{"compound": "the aqueous equilibrium [BF3(OH)]⁻ ⇌ [BOF3]²⁻ + H⁺", "method": "r²SCAN-D4/SMD//B3LYP-D4 with 12 explicit outer waters", "remark": "the same calculation in ωB97M-V/SMD missed its lab check; the method's mean absolute error on like measurements is 2.6 log units", "pK_a at 25 °C": 12.8}
{"compound": "the aqueous equilibrium [Sb(OH)2(H2O)2]⁺ ⇌ [Sb(OH)3] + H2O + H⁺", "method": "LC-ωPBE-D3(BJ)/SMD//B3LYP-D4 with no outer waters and a literature proton hydration energy", "remark": "the same calculation in ωB97M-V/SMD missed its lab check; the method's mean absolute error on like measurements is 4.1 log units", "pK_a at 25 °C": -2.9}
{"compound": "the aqueous equilibrium C4H6O5 ⇌ C4H5O5⁻ + H⁺", "system": "ligand, in any protonation state: L-malate", "method": "ωB97M-V/C-PCM//B3LYP-D4 with no outer waters and a literature proton hydration energy", "remark": "the same calculation in ωB97M-V/SMD missed its lab check", "pK_a at 25 °C": 0.7}
{"compound": "aqueous protolytic equilibrium [Ru(H2PO4)(H2O)5]²⁺ ⇄ [Ru(HPO4)(H2O)5]⁺ + H⁺", "system": "ligand, in any protonation state: phosphate", "method": "ωB97M-V/SMD//B3LYP-D4 with no outer waters and a literature proton hydration energy", "remark": "this method missed its lab check; the method's mean absolute error on like measurements is 4.1 log units", "pK_a at 25 °C": -3.8, "standard free energy of reaction (ΔG°_r, 25 °C) [kJ/mol]": -21.6}
{"compound": "the aqueous equilibrium [MoO3(C2H3O2)]⁻ + H2O ⇌ [MoO3(C2H3O2)(OH)]²⁻ + H⁺", "system": "ligand, in any protonation state: acetate", "method": "DLPNO-CCSD(T)/CBS//B3LYP-D4 plus ωB97M-V/SMD solvation with no outer waters and a literature proton hydration energy", "remark": "the same calculation in ωB97M-V/SMD missed its lab check; the method's mean absolute error on like measurements is 4.4 log units", "pK_a at 25 °C": 13.9}
{"compound": "the aqueous equilibrium C10H17N2O8⁺ ⇌ C10H16N2O8 + H⁺", "system": "ligand, in any protonation state: ethylenediaminetetraacetate", "method": "LC-ωPBE-D3(BJ)/SMD//B3LYP-D4 with no outer waters and a literature proton hydration energy", "remark": "the same calculation in ωB97M-V/SMD missed its lab check; the method's mean absolute error on like measurements is 3.8 log units", "pK_a at 25 °C": 2.6}
{"compound": "aqueous equilibrium HCl ⇌ Cl⁻ + H⁺", "method": "DLPNO-CCSD(T)/CBS//B3LYP-D4 plus ωB97M-V/SMD solvation with no outer waters and a literature proton hydration energy", "remark": "the same calculation in ωB97M-V/SMD missed its lab check; the method's mean absolute error on like measurements is 3.2 log units", "pK_a at 25 °C": 1.1}
{"compound": "reaction [Ti(OH)3(H2O)3](aq) ⇌ [Ti(OH)4(H2O)2]⁻(aq) + H⁺(aq)", "method": "ωB97M-V/SMD//B3LYP-D4 with 12 explicit outer waters", "remark": "this method missed its lab check; the method's mean absolute error on like measurements is 1.6 log units", "pK_a at 25 °C": 11.4, "standard free energy of reaction (ΔG°_r, 25 °C) [kJ/mol]": 64.8}
{"compound": "reaction [Hf(C6H4O2)(OH)2(H2O)2](aq) ⇌ [Hf(C6H4O2)(OH)3(H2O)]⁻(aq) + H⁺(aq)", "system": "ligand, in any protonation state: catecholate", "method": "LC-ωPBE-D3(BJ)/SMD//B3LYP-D4 with no outer waters and a literature proton hydration energy", "remark": "the same calculation in ωB97M-V/SMD missed its lab check; the method's mean absolute error on like measurements is 4.1 log units", "pK_a at 25 °C": 6.5}
{"compound": "ionic dissociation of C5H9NO2 in liquid H2O yielding C5H8NO2⁻ + H⁺", "system": "ligand, in any protonation state: L-prolinate", "method": "DLPNO-CCSD(T)/CBS//B3LYP-D4 plus ωB97M-V/SMD solvation with no outer waters and a literature proton hydration energy", "remark": "the same calculation in ωB97M-V/SMD missed its lab check; the method's mean absolute error on like measurements is 3.2 log units", "pK_a at 25 °C": 13.3}
{"compound": "the aqueous equilibrium C7H6O3 ⇌ C7H5O3⁻ + H⁺", "system": "ligand, in any protonation state: salicylate", "method": "ωB97M-V/SMD//B3LYP-D4 with 12 explicit outer waters plus a DLPNO-CCSD(T) correction found without them", "remark": "the method's mean absolute error on like measurements is 1.0 log units", "pK_a at 25 °C": 2.8}
{"compound": "reaction [WOF3(OH)(H2O)](aq) ⇌ [WO2F3(H2O)]⁻(aq) + H⁺(aq)", "method": "DLPNO-CCSD(T)/CBS//B3LYP-D4 plus ωB97M-V/SMD solvation with no outer waters and a literature proton hydration energy", "remark": "the same calculation in ωB97M-V/SMD missed its lab check; the method's mean absolute error on like measurements is 4.4 log units", "pK_a at 25 °C": -5.4}